DFT results

When the gas-phase reaction CF2O → CFO + F is calculated with a collision-limit estimate on ωB97M(2)//PBE0-D3(BJ) with Lindemann falloff (remark: not checked against measurements), the log10 of the upper-bound first-order rate constant (s⁻¹) at 300 °C under 100 Pa of N2 is -33.0.

We ran a collision-limit estimate on PBE0-D3(BJ) with Lindemann falloff on the gas-phase reaction Ni(CH2CHCH2)Cp → Ni(CH2CHCH2) + Cp (remark: not checked against measurements) and found that its log10 of the upper-bound first-order rate constant (s⁻¹) at 300 °C under 100 Pa of N2 is -12.8.

We ran transition-state theory on ωB97M-V//PBE0-D3(BJ) with Lindemann falloff on the gas-phase reaction Pt(CH2CHCH2)2 → Pt + CH2CHCH2CH2CHCH2 (remark: this method missed its lab check on main-group rates; the saddle lies below the separated products; unsure, as CCSD(T) disagrees; spin-orbit coupling is treated only roughly; a ground state's spin is unsure; the products need a change of spin) and found that its log10 of the upper-bound first-order rate constant (s⁻¹) at 300 °C under 100 Pa of N2 is -12.6.

We ran a collision-limit estimate on PBE0-D3(BJ) with Lindemann falloff on the gas-phase reaction Ru(dmbd)(CO)3 → Ru(CO)3 + dmbd (dmbd: 2,3-dimethylbutadiene) (remark: not checked against measurements) and found that its log10 of the upper-bound first-order rate constant (s⁻¹) at 300 °C under 100 Pa of N2 is -4.9.

When the gas-phase reaction Si(CH3)3(OC(CF3)(CHC(CF3)(O))) → Si(CH3)3(OC(CF3)(CHCO)) + CF3 is calculated with a collision-limit estimate on CCSD(T)//PBE0-D3(BJ) with Lindemann falloff (remark: not checked against measurements), the log10 of the upper-bound first-order rate constant (s⁻¹) at 300 °C under 100 Pa of N2 is -11.3.

When the gas-phase reaction AlF2I → AlF2 + I is calculated with a collision-limit estimate on PBE0-D3(BJ) with Lindemann falloff (remark: not checked against measurements), the log10 of the upper-bound first-order rate constant (s⁻¹) at 300 °C under 100 Pa of N2 is -16.8.

We ran a collision-limit estimate on r²SCAN-D4//PBE0-D3(BJ) with Lindemann falloff on the gas-phase reaction WOBr4 → WBr4 + O (remark: not checked against measurements) and found that its log10 of the upper-bound first-order rate constant (s⁻¹) at 300 °C under 100 Pa of N2 is -36.4.

We ran a collision-limit estimate on ωB97M(2)//PBE0-D3(BJ) with Lindemann falloff on the gas-phase reaction Al(N(CH3)2)2Cp → Al(N(CH3)2)Cp + N(CH3)2 (remark: not checked against measurements) and found that its log10 of the upper-bound first-order rate constant (s⁻¹) at 300 °C under 100 Pa of N2 is -12.5.

When the gas-phase reaction Al(N(CH3)2)2(CH3O) → Al(N(CH3)2)2 + CH3O is calculated with a collision-limit estimate on ωB97M(2)//PBE0-D3(BJ) with Lindemann falloff (remark: not checked against measurements), the log10 of the upper-bound first-order rate constant (s⁻¹) at 300 °C under 100 Pa of N2 is -24.8.

We ran a collision-limit estimate on r²SCAN-D4//PBE0-D3(BJ) with Lindemann falloff on the gas-phase reaction MoCp(CO)2(NO) → MoCp(CO)(NO) + CO (remark: not checked against measurements; a ground state's spin is unsure) and found that its log10 of the upper-bound first-order rate constant (s⁻¹) at 300 °C under 100 Pa of N2 is -3.5.

We ran a collision-limit estimate on CCSD(T)//PBE0-D3(BJ) with Lindemann falloff on the gas-phase reaction Al(N(CH3)2)2Cl → Al(N(CH3)2)Cl + N(CH3)2 (remark: not checked against measurements) and found that its log10 of the upper-bound first-order rate constant (s⁻¹) at 300 °C under 100 Pa of N2 is -15.1.

We ran a collision-limit estimate on ωB97M-V//PBE0-D3(BJ) with Lindemann falloff on the gas-phase reaction AlH2(EtCp) → AlH2 + EtCp (remark: not checked against measurements) and found that its log10 of the upper-bound first-order rate constant (s⁻¹) at 300 °C under 100 Pa of N2 is -12.6.